Ca3AlN3 in P4/mmm, tetragonal by PET-MAD-S 1.6 (machine-learned potential) => isotropic shear modulus μ (Hill approximation) 43.33 GPa, Young's modulus E in the Hill approximation 109.2 GPa, elastic stiffness constant C11 135.4 GPa, elastic stiffness constant C12 38.02 GPa, elastic stiffness constant C13 48.28 GPa, elastic stiffness constant C33 144.7 GPa
Ge3SnO8 in P2/m by PET-OMAD-S (machine-learned potential) => isotropic shear modulus μ (Hill approximation) 120.9 GPa, Young's modulus E in the Hill approximation 305.6 GPa, ν (Hill average) 0.264, polycrystalline longitudinal elastic wave velocity vl 7.688 km/s, transverse wave speed cT in a polycrystalline solid 4.354 km/s, Debye temperature derived from elastic moduli 667.2 K
Hf2ZrTiO8 in Cmmm, orthorhombic by DFT (PBEsol) => isotropic shear modulus μ (Hill approximation) 104.6 GPa, Young's modulus E in the Hill approximation 271.4 GPa, ν (Hill average) 0.297, polycrystalline longitudinal elastic wave velocity vl 7.075 km/s, transverse wave speed cT in a polycrystalline solid 3.801 km/s
RbBaBi in P6_3/mmc, hexagonal by MACE-MPA-0 (machine-learned potential) => isotropic shear modulus μ (Hill approximation) 11.56 GPa, Young's modulus E in the Hill approximation 29.21 GPa, elastic stiffness constant C11 36.45 GPa, elastic stiffness constant C12 17.20 GPa, elastic stiffness constant C13 12.10 GPa, elastic stiffness constant C33 31.15 GPa
Cs2TeN2 in R-3m by MACE-MPA-0 (machine-learned potential) => isotropic shear modulus μ (Hill approximation) 4.96 GPa, Young's modulus E in the Hill approximation 13.63 GPa, elastic stiffness constant C11 27.83 GPa, elastic stiffness constant C12 16.77 GPa, elastic stiffness constant C13 12.42 GPa, elastic stiffness constant C33 23.74 GPa
TlScTe2 in R3m, rhombohedral by DFT (PBEsol) => isotropic shear modulus μ (Hill approximation) 20.73 GPa, Young's modulus E in the Hill approximation 52.67 GPa, elastic stiffness constant C11 59.66 GPa, elastic stiffness constant C12 22.77 GPa, elastic stiffness constant C13 26.92 GPa, elastic stiffness constant C33 74.40 GPa
Zr2Sn in I4/mmm by PET-OMAD-S (machine-learned potential) => isotropic shear modulus μ (Hill approximation) 27.64 GPa, Young's modulus E in the Hill approximation 76.03 GPa, elastic stiffness constant C11 121.3 GPa, elastic stiffness constant C12 119.0 GPa, elastic stiffness constant C13 70.80 GPa, elastic stiffness constant C33 153.9 GPa
Ti2W2C3 in C2/m, monoclinic by MACE-MPA-0 (machine-learned potential) => isotropic shear modulus μ (Hill approximation) 134.9 GPa, Young's modulus E in the Hill approximation 344.0 GPa, ν (Hill average) 0.275, polycrystalline longitudinal elastic wave velocity vl 6.470 km/s, transverse wave speed cT in a polycrystalline solid 3.605 km/s, Debye temperature derived from elastic moduli 530.8 K
MgAgPtZn in F-43m, cubic by MACE-MPA-0 (machine-learned potential) => isotropic shear modulus μ (Hill approximation) 21.52 GPa, Young's modulus E in the Hill approximation 60.24 GPa, elastic stiffness constant C11 104.1 GPa, elastic stiffness constant C12 97.48 GPa, elastic stiffness constant C44 56.90 GPa, ν (Hill average) 0.399
V4MnOs5 in Amm2 by PET-OMat-S (machine-learned potential) => isotropic shear modulus μ (Hill approximation) 110.9 GPa, Young's modulus E in the Hill approximation 287.0 GPa, largest normal-mode wavenumber at the simulation cell's Brillouin-zone center 293.9 cm⁻¹, V2Mn3–V2Os3 mixing energy (I4/mmm endmembers as reference) -34.60 meV atom⁻¹, ν (Hill average) 0.294, polycrystalline longitudinal elastic wave velocity vl 5.126 km/s
Ba3CaTe4 in Cmmm, orthorhombic by PET-MAD-S 1.6+D3(BJ) (machine-learned potential) => isotropic shear modulus μ (Hill approximation) 19.81 GPa, Young's modulus E in the Hill approximation 49.84 GPa, ν (Hill average) 0.258, polycrystalline longitudinal elastic wave velocity vl 3.490 km/s, transverse wave speed cT in a polycrystalline solid 1.994 km/s, Debye temperature derived from elastic moduli 192.7 K
ZrAl2B6 in R-3m, rhombohedral by PET-OMAD-S (machine-learned potential) => isotropic shear modulus μ (Hill approximation) 140.5 GPa, Young's modulus E in the Hill approximation 340.3 GPa, largest normal-mode wavenumber at the simulation cell's Brillouin-zone center 930.5 cm⁻¹, ZrB2–AlB2 mixing energy (P6/mmm endmembers as reference) 50.23 meV atom⁻¹, ν (Hill average) 0.211, polycrystalline longitudinal elastic wave velocity vl 9.544 km/s
Sn4PN7 in R3, rhombohedral by PET-OMAD-S (machine-learned potential) => isotropic shear modulus μ (Hill approximation) 101.2 GPa, Young's modulus E in the Hill approximation 240.5 GPa, largest normal-mode wavenumber at the simulation cell's Brillouin-zone center 830.3 cm⁻¹, SnN2–SnP2 mixing energy (Pa-3 endmembers as reference) 116.1 meV atom⁻¹, ν (Hill average) 0.189, polycrystalline longitudinal elastic wave velocity vl 6.209 km/s
Nb3Al5 in Cmmm, orthorhombic by PET-OMAD-S (machine-learned potential) => isotropic shear modulus μ (Hill approximation) 69.48 GPa, Young's modulus E in the Hill approximation 176.7 GPa, ν (Hill average) 0.272, polycrystalline longitudinal elastic wave velocity vl 6.449 km/s, transverse wave speed cT in a polycrystalline solid 3.611 km/s, Debye temperature derived from elastic moduli 473.8 K
ZrIr5P in P4/mmm, tetragonal by PET-MAD-S 1.6 (machine-learned potential) => isotropic shear modulus μ (Hill approximation) 129.3 GPa, Young's modulus E in the Hill approximation 330.7 GPa, elastic stiffness constant C11 401.3 GPa, elastic stiffness constant C12 197.6 GPa, elastic stiffness constant C13 137.1 GPa, elastic stiffness constant C33 495.8 GPa
cadmium cyanamide in R-3m, rhombohedral by DFT (PBEsol) (remark: doubtful: it relaxed to a cell whose proportions differ from the given one's by over 8%) => isotropic shear modulus μ (Hill approximation) 24.26 GPa, Young's modulus E in the Hill approximation 67.24 GPa, ν (Hill average) 0.386, polycrystalline longitudinal elastic wave velocity vl 5.202 km/s, transverse wave speed cT in a polycrystalline solid 2.242 km/s, Debye temperature derived from elastic moduli 319.8 K
Bi3SbSSeTe4 in Cm by SevenNet-0+D3(BJ) (machine-learned potential) => isotropic shear modulus μ (Hill approximation) 10.39 GPa, Young's modulus E in the Hill approximation 28.38 GPa, largest normal-mode wavenumber at the simulation cell's Brillouin-zone center 198.2 cm⁻¹, ν (Hill average) 0.366
tetrarooseveltite (bismuth(III) arsenate) by PET-OMAD-S (machine-learned potential) => isotropic shear modulus μ (Hill approximation) 43.91 GPa, Young's modulus E in the Hill approximation 118.6 GPa, elastic stiffness constant C11 201.1 GPa, elastic stiffness constant C12 128.4 GPa, elastic stiffness constant C13 91.95 GPa, elastic stiffness constant C33 173.4 GPa
Ca4BiTe2Br in I4/mmm, tetragonal by BEEF-vdW => isotropic shear modulus μ (Hill approximation) 20.00 GPa, Young's modulus E in the Hill approximation 49.29 GPa, elastic stiffness constant C11 73.07 GPa, elastic stiffness constant C12 13.29 GPa, elastic stiffness constant C13 12.95 GPa, elastic stiffness constant C33 54.27 GPa
RuPt3 in Pmmm, orthorhombic by PET-OMAD-S (machine-learned potential) => isotropic shear modulus μ (Hill approximation) 117.1 GPa, Young's modulus E in the Hill approximation 308.0 GPa, ν (Hill average) 0.315, polycrystalline longitudinal elastic wave velocity vl 4.706 km/s, transverse wave speed cT in a polycrystalline solid 2.446 km/s, Debye temperature derived from elastic moduli 333.8 K
TiGeSi2O8 in Immm, orthorhombic by SevenNet-l3i5 (machine-learned potential) => isotropic shear modulus μ (Hill approximation) 143.1 GPa, Young's modulus E in the Hill approximation 356.2 GPa, largest normal-mode wavenumber at the simulation cell's Brillouin-zone center 860.6 cm⁻¹, GeSiO4–TiSiO4 mixing energy (Cmmm endmembers as reference) 20.37 meV atom⁻¹, ν (Hill average) 0.245, polycrystalline longitudinal elastic wave velocity vl 9.527 km/s
Cu3Te2 in P-3m1 by PET-OMAD-S (machine-learned potential) => isotropic shear modulus μ (Hill approximation) 21.78 GPa, Young's modulus E in the Hill approximation 59.57 GPa, elastic stiffness constant C11 94.54 GPa, elastic stiffness constant C12 61.33 GPa, elastic stiffness constant C13 60.87 GPa, elastic stiffness constant C33 126.5 GPa
CsCl-type RhMg in Pm-3m, cubic by PET-OMAD-S (machine-learned potential) => isotropic shear modulus μ (Hill approximation) 62.63 GPa, Young's modulus E in the Hill approximation 160.4 GPa, elastic stiffness constant C11 180.0 GPa, elastic stiffness constant C12 92.37 GPa, elastic stiffness constant C44 79.57 GPa, ν (Hill average) 0.280
CdMg2Zn2Se5 in R3m, rhombohedral by SevenNet-l3i5 (machine-learned potential) => isotropic shear modulus μ (Hill approximation) 17.12 GPa, Young's modulus E in the Hill approximation 45.83 GPa, elastic stiffness constant C11 74.58 GPa, elastic stiffness constant C12 35.35 GPa, elastic stiffness constant C13 31.06 GPa, elastic stiffness constant C33 82.36 GPa